Simulation summary

Q: What does HISS give for the (010) face of Pd<sub>3</sub>NiZn<sub>2</sub> intermetallic (Cmmm) (12.7-Å-thick slab)?
A: The N(E) within ~0.2 eV of E<sub>F</sub> is 0.236 states/eV per atom, the spin polarization around the Fermi energy is 4.63 % and the largest single-site spin moment (m<sub>max</sub>) is 1.015 μ_B.